Simulation summary

| crystal | space group | system | functional | remark | result |
|---|---|---|---|---|---|
| InAlO3 | R3 | - | DFT-r2SCAN | - | mean atomic volume 10.8 Å³ per atom |
| wurtzite SnC | - | (112̄0) surface, 5.3 Å film, hydrogen-capped | DFT-PBEsol | - | electron affinity 2.07 eV |
| TaVH (tantalum vanadium hydride) | Cm, No. 8 | (010) surface, 6.4 Å film | DFT-PBE | doubtful: it includes the strain energy of another functional's geometry | surface formation energy 2.72 J/m2 |
| Fe-Rh compound FeRh | - | (110)-cut slab, about 10 Å thick, with Al for the outermost Fe | DFT-PBEsol | - | density of electronic states g(E) within roughly 0.2 eV on either side of the Fermi level 0.779 states/eV per atom; spin polarisation near the Fermi level -48.25 %; largest local spin magnetic moment μ_spin 3.146 Bohr magnetons |
| HfZrSe2Te2 | P2/m | sheet, 2 layers | DFT (LDA) | - | work function φ 5.21 eV |
| LuAlGa₂O₆ (lutetium aluminum gallium oxide) | Cm, No. 8 | - | MACE-MPA-0 (machine-learned potential) | doubtful | Debye temperature (elastic) 499.4 K |
| Zn₄Cd₂S₃Te₂Se | Cm, No. 8 | - | MACE-MPA-0 (machine-learned potential) | - | bulk modulus B0 46 GPa |
| Ga2InAsSb2 | I-4m2 | (100) surface, 8.3 Å film | MACE-MPA-0 (machine-learned potential) | - | surface formation energy 0.24 J/m2 |